First-principles data

IrPdNi2Si2 in P4mm by r2SCAN -> volume per atom 12 Å3/atom
monoclinic MoW2C3 in Cm by PBEsol -> volume per atom 10 Å3/atom
monoclinic Al6ZnMg2 in C2/m by r2SCAN+SOC -> volume per atom 18 Å3/atom
monoclinic BeBaGeO4 in Cm by r2SCAN -> volume per atom 14 Å3/atom